Relaxed structures from a DFT study of the etch step (*Ge)GeF3 + H(g) → *Ge• + GeHF3(g) (H• breaking the last Ge-Ge back bond; once the site has reacted with 2 F2) on Ge(110), with one F on each top Ge atom

They can include metastable forms and reference structures, such as a clean host or a free molecule. Learned potentials proposed many of the starting structures, and made any amorphous part.

A slab (F16Ge60H12), relaxed in r2SCAN+rVV10 with the first 24 atoms held:
88
Lattice="11.9997 0 0 0 11.3135 0 0 0 25" pbc="T T F"
H 2 0.518 6
H 6 0.518 6
H 10 0.518 6
H 0 3.724 6
H 4 3.724 6
H 8 3.724 6
H 2 6.175 6
H 6 6.175 6
H 10 6.175 6
H 0 9.381 6
H 4 9.381 6
H 8 9.381 6
Ge 2 1.414 7.253
Ge 6 1.414 7.253
Ge 10 1.414 7.253
Ge 0 2.828 7.253
Ge 4 2.828 7.253
Ge 8 2.828 7.253
Ge 2 7.071 7.253
Ge 6 7.071 7.253
Ge 10 7.071 7.253
Ge 0 8.485 7.253
Ge 4 8.485 7.253
Ge 8 8.485 7.253
Ge 2.005 0.008 9.236
Ge 9.986 0.016 9.239
Ge 4.011 4.241 9.233
Ge 8.001 4.229 9.249
Ge 11.993 4.224 9.231
Ge 1.989 5.63 9.201
Ge 6.01 5.649 9.231
Ge 10.006 5.648 9.241
Ge 4.004 9.914 9.219
Ge 8 9.908 9.232
Ge 11.988 9.929 9.212
Ge 6.001 0.018 9.268
Ge 1.954 7.099 11.125
Ge 3.985 8.436 11.15
Ge 2.02 1.423 11.235
Ge 11.996 2.804 11.221
Ge 6.018 7.08 11.207
Ge 10.028 7.057 11.242
Ge 8.035 8.461 11.196
Ge 11.985 8.529 11.191
Ge 5.993 1.429 11.3
Ge 9.989 1.408 11.254
Ge 7.998 2.838 11.274
Ge 3.999 2.861 11.253
Ge 3.947 4.427 13.137
Ge 1.905 5.71 13.094
Ge 5.989 11.103 13.149
Ge 11.984 4.222 13.194
Ge 7.952 4.296 13.238
Ge 3.966 9.752 13.174
Ge 8.059 9.798 13.227
Ge 0.038 9.944 13.188
Ge 2.071 11.303 13.218
Ge 10.009 5.652 13.26
Ge 5.993 5.76 13.256
Ge 9.994 11.31 13.258
F 5.607 2.429 14.708
Ge 3.941 3.054 15.134
Ge 1.961 7.034 15.112
Ge 2.099 1.427 15.215
Ge 0.085 2.792 15.177
Ge 3.941 8.388 15.225
Ge 0.053 8.523 15.154
Ge 10.07 1.403 15.279
Ge 6.035 7.146 15.316
Ge 10.118 7.101 15.257
Ge 8.11 8.425 15.277
Ge 8.408 3.205 15.398
Ge 5.963 0.289 15.521
F 9.556 4.436 15.913
F 7.468 0.829 16.169
F 5.984 9.968 16.152
F 1.985 5.838 16.374
F 3.477 9.49 16.486
F 0.119 9.601 16.506
F 4.746 0.932 16.558
F 7.235 3.421 16.624
F 0.186 3.775 16.599
F 4.251 3.881 16.592
F 6.084 6.023 16.632
F 8.472 9.479 16.604
F 10.198 0.405 16.677
F 2.002 0.513 16.671
F 10.402 6.534 16.87

A slab (F16Ge60H13, net moment 1 μB), relaxed in r2SCAN+rVV10 with the first 24 atoms held:
89
Lattice="11.9997 0 0 0 11.3135 0 0 0 25" pbc="T T F"
H 2 0.518 6
H 6 0.518 6
H 10 0.518 6
H 0 3.724 6
H 4 3.724 6
H 8 3.724 6
H 2 6.175 6
H 6 6.175 6
H 10 6.175 6
H 0 9.381 6
H 4 9.381 6
H 8 9.381 6
Ge 2 1.414 7.253
Ge 6 1.414 7.253
Ge 10 1.414 7.253
Ge 0 2.828 7.253
Ge 4 2.828 7.253
Ge 8 2.828 7.253
Ge 2 7.071 7.253
Ge 6 7.071 7.253
Ge 10 7.071 7.253
Ge 0 8.485 7.253
Ge 4 8.485 7.253
Ge 8 8.485 7.253
Ge 2.008 0.004 9.238
Ge 9.98 0.016 9.233
Ge 4.014 4.232 9.239
Ge 11.994 4.231 9.226
Ge 1.999 5.627 9.19
Ge 6.009 5.649 9.228
Ge 9.996 5.643 9.239
Ge 4.013 9.912 9.235
Ge 7.997 9.904 9.242
Ge 11.98 9.939 9.197
Ge 6.002 0.025 9.278
Ge 7.996 4.222 9.253
Ge 1.97 7.139 11.072
Ge 11.974 8.516 11.15
Ge 2.013 1.424 11.236
Ge 9.995 1.402 11.25
Ge 11.994 2.81 11.212
Ge 6.025 7.091 11.191
Ge 10.013 7.053 11.235
Ge 4 8.471 11.205
Ge 8.031 8.481 11.234
Ge 5.995 1.393 11.343
Ge 4.01 2.84 11.259
Ge 7.995 2.815 11.271
Ge 1.897 5.765 13.022
Ge 3.926 4.481 13.077
Ge 0.018 9.904 13.145
Ge 0.007 4.251 13.167
Ge 7.97 4.279 13.227
Ge 6.013 5.749 13.222
Ge 2.024 11.265 13.189
Ge 9.993 11.272 13.23
Ge 10.014 5.663 13.275
Ge 3.986 9.773 13.267
Ge 8.012 9.826 13.273
Ge 5.97 11.185 13.297
F 5.455 2.511 14.768
Ge 0.141 2.781 15.13
Ge 3.829 3.214 15.136
Ge 1.995 7.015 15.071
Ge 0.089 8.503 15.117
Ge 10.135 1.345 15.249
Ge 2.335 1.221 15.3
Ge 6.086 7.07 15.295
Ge 10.138 7.109 15.285
Ge 3.995 8.325 15.311
Ge 8.114 8.419 15.32
Ge 8.469 3.176 15.388
F 3.808 0.187 15.705
Ge 6.061 0.351 15.69
F 7.864 0.478 15.651
F 9.352 4.522 16.057
F 5.985 9.938 16.094
F 1.942 5.717 16.239
F 0.242 9.632 16.426
F 6.206 5.826 16.504
F 7.287 3.002 16.622
F 0.127 3.747 16.562
F 10.318 0.413 16.682
F 4.157 3.932 16.653
F 1.575 0.847 16.806
F 3.592 9.095 16.81
F 8.421 9.328 16.762
F 10.516 6.512 16.868
H 5.744 1.098 16.954

A slab (F13Ge59H12, net moment 1 μB), relaxed in r2SCAN+rVV10 with the first 24 atoms held:
84
Lattice="11.9997 0 0 0 11.3135 0 0 0 25" pbc="T T F"
H 2 0.518 6
H 6 0.518 6
H 10 0.518 6
H 0 3.724 6
H 4 3.724 6
H 8 3.724 6
H 2 6.175 6
H 6 6.175 6
H 10 6.175 6
H 0 9.381 6
H 4 9.381 6
H 8 9.381 6
Ge 2 1.414 7.253
Ge 6 1.414 7.253
Ge 10 1.414 7.253
Ge 0 2.828 7.253
Ge 4 2.828 7.253
Ge 8 2.828 7.253
Ge 2 7.071 7.253
Ge 6 7.071 7.253
Ge 10 7.071 7.253
Ge 0 8.485 7.253
Ge 4 8.485 7.253
Ge 8 8.485 7.253
Ge 1.995 0.006 9.24
Ge 5.998 0.005 9.239
Ge 9.995 0.009 9.235
Ge 0.002 4.235 9.237
Ge 4.003 4.24 9.23
Ge 8.005 4.238 9.243
Ge 2 5.647 9.223
Ge 6.003 5.646 9.22
Ge 10.007 5.65 9.247
Ge 3.996 9.908 9.233
Ge 8.001 9.905 9.228
Ge 11.99 9.909 9.224
Ge 2.005 1.429 11.236
Ge 9.999 1.425 11.232
Ge 4.005 2.836 11.228
Ge 7.989 2.824 11.242
Ge 1.982 7.081 11.192
Ge 6.001 7.085 11.185
Ge 3.995 8.482 11.214
Ge 8.023 8.455 11.189
Ge 11.989 8.485 11.201
Ge 5.996 1.399 11.254
Ge 11.996 2.842 11.25
Ge 10.013 7.034 11.271
Ge 3.958 4.337 13.164
Ge 7.933 4.253 13.23
Ge 1.943 5.697 13.197
Ge 5.976 5.702 13.186
Ge 0.044 9.913 13.176
Ge 4.046 9.876 13.226
Ge 8.03 9.86 13.177
Ge 2.052 11.303 13.215
Ge 6.05 11.271 13.223
Ge 10.014 11.284 13.195
Ge 11.967 4.232 13.275
Ge 9.964 5.664 13.337
F 5.408 1.955 14.847
Ge 3.939 2.904 15.129
Ge 9.973 1.315 15.235
Ge 2.024 1.385 15.232
Ge 11.987 2.739 15.247
Ge 2.008 7.104 15.199
Ge 6.043 7.085 15.191
Ge 4.033 8.445 15.227
Ge 0.044 8.531 15.179
Ge 8.006 8.503 15.206
Ge 10.042 7.183 15.327
Ge 8.257 3.069 15.372
F 9.309 4.307 16.032
F 2.015 5.949 16.5
F 6.165 5.94 16.495
F 7.816 9.648 16.5
F 0.12 9.657 16.5
F 9.98 0.223 16.578
F 2.134 0.368 16.627
F 7.075 2.977 16.603
F 4.26 3.741 16.587
F 0.075 3.754 16.648
F 4.08 9.533 16.579
F 10.226 6.5 16.905
